Mn₃₁WN₃₂ [I4/mmm, #139] / r2SCAN / maximum on-site magnetic moment 3.70 μ_B / spontaneous magnetization 0.08 T / absolute value of the spin polarization at EF 1 % / energy of the lowest non-ferromagnetic order relative to the ferromagnetic state -108 meV per magnetic atom
Ti₄Zn₃Al [Pmmm, #47] / r2SCAN / maximum on-site magnetic moment 0.81 μ_B / spontaneous magnetization 0.00 T / absolute value of the spin polarization at EF 0.00 % / energy of the lowest non-ferromagnetic order relative to the ferromagnetic state -7 meV per magnetic atom
monoclinic Gd2O3 [C2/m] / r2SCAN / maximum on-site magnetic moment 6.85 μ_B / spontaneous magnetization 0.00 T / energy of the lowest non-ferromagnetic order relative to the ferromagnetic state -5 meV per magnetic atom
Cs₂Ag₃Bi₂ [R3̄m, #166] / r2SCAN (remark: the magnetic order is undecided) / maximum on-site magnetic moment 0.14 μ_B / spontaneous magnetization 0.04 T / absolute value of the spin polarization at EF 100 %
Fe5Ni3 [P4/mmm] / r2SCAN / maximum on-site magnetic moment 2.95 μ_B / spontaneous magnetization 2.06 T / absolute value of the spin polarization at EF 57 % / energy of the lowest non-ferromagnetic order relative to the ferromagnetic state 26 meV per magnetic atom; vs expt.: Fe0.625Ni0.375 (alloy): saturation moment per atom = 1.914 μB (2 K, mean moment, mainly fcc)
CeSi2 [I41/amd] / r2SCAN (remark: the magnetic order is undecided) / maximum on-site magnetic moment 0.81 μ_B / spontaneous magnetization 0.17 T / absolute value of the spin polarization at EF 14 % / energy of the lowest non-ferromagnetic order relative to the ferromagnetic state 2 meV per magnetic atom
Y₃Al [Pm3̄m, #221] / r2SCAN / maximum on-site magnetic moment 0.32 μ_B / spontaneous magnetization 0.15 T / absolute value of the spin polarization at EF 35 % / energy of the lowest non-ferromagnetic order relative to the ferromagnetic state 5 meV per magnetic atom
Ba₃Yb₄O₉ [R3, #146] / r2SCAN (remark: the magnetic order is undecided) / maximum on-site magnetic moment 0.93 μ_B / spontaneous magnetization 0.18 T / energy of the lowest non-ferromagnetic order relative to the ferromagnetic state 0.0 meV per magnetic atom
CoCr₄Sn₃(PO₄)₈ [Cm, #8] / r2SCAN+U (remark: the magnetic order is undecided) / maximum on-site magnetic moment 2.96 μ_B / spontaneous magnetization 0.23 T / absolute value of the spin polarization at EF 100 % / energy of the lowest non-ferromagnetic order relative to the ferromagnetic state -5 meV per magnetic atom
Ni₂FeSe₄ [C2/m, #12] / r2SCAN / maximum on-site magnetic moment 3.33 μ_B / spontaneous magnetization 0.16 T / absolute value of the spin polarization at EF 62 % / energy of the lowest non-ferromagnetic order relative to the ferromagnetic state 26 meV per magnetic atom
Nd₈Cr₇RuO₂₄ [P1̄, #2] / r2SCAN+U (remark: 4f moments left out) / maximum on-site magnetic moment 2.38 μ_B / spontaneous magnetization 0.05 T / energy of the lowest non-ferromagnetic order relative to the ferromagnetic state -41 meV per magnetic atom
La₇Ga₁₆WO₃₆ [Cm, #8] / r2SCAN (remark: the magnetic order is undecided) / maximum on-site magnetic moment 1.20 μ_B / spontaneous magnetization 0.05 T / energy of the lowest non-ferromagnetic order relative to the ferromagnetic state 0.0 meV per magnetic atom